LDA run on NaMoCl6 (R-3), +3% uniaxial strain along [0001] finished: average DOS within approximately ±0.2 eV of the Fermi level = 0.734 states/eV per atom, spin polarization near the Fermi level = 92.78 %, largest local spin magnetic moment μ_spin = 0.809 μ_B, E_strain = 2.198 meV/atom, uniaxial tensile stress (negative in compression) = 0.930 GPa
PBEsol run on CsHO (Cmc2_1), -3% biaxial strain in the (001) plane finished: static k value = 11.8
Hartree-Fock run on Sc2InGaN4 (Cmmm), +2.4% biaxial strain in the (100) plane finished: calculated VBM–CBM gap = 8.05 eV
MS0 run on IrGe2 (Fm-3m) finished: calculated VBM–CBM gap = 0.00 eV
EAM (force field) run on Pt3CuAl2 (P3m1), +3.6% biaxial strain in the (0001) plane (remark: doubtful: it relaxed to a cell whose proportions differ from the given one's by over 8%) finished: cell volume per atom = 15.0 Å^3/atom
r2SCAN run on Rb2LiIrBr6 (P-3m1), -1.2% biaxial strain in the (11-20) plane finished: strain perpendicular to the (11-20) plane = 0.561 %
PBEsol run on HfTa2WC4 (Pmm2) finished: min. optical phonon freq. at Γ (imag. as negative) = 60.01 cm-1
WC run on scandium sesquisulfide (C2/m) finished: cell volume per atom = 20.7 Å^3/atom